Calculated properties

| Formula | Space group | System | Functional | Remark | Defect formation energy [eV] |
|---|---|---|---|---|---|
| trigonal GaAlPSb | P3m1 | point defect P_Ga[0], 36-atom supercell, elemental reference states | revTPSS | doubtful: it includes the strain energy of another functional's geometry | 2.12 |